Calculated properties

When tenorite (CuO) is calculated with B3LYP (remark: in its own antiferromagnetic order), the magnetization M is 0.0 μB/atom.
We ran r2SCAN+rVV10 on BaN in P-1, No. 2 and found that its magnetization M is 0.0 μB/atom.
We ran r²SCAN on La5AlGe2 in I4/mcm, No. 140 and found that its magnetization M is 0.0 μB/atom.
We ran r²SCAN on RbKBiF6 in P-31c, No. 163 and found that its magnetization M is 0.0 μB/atom.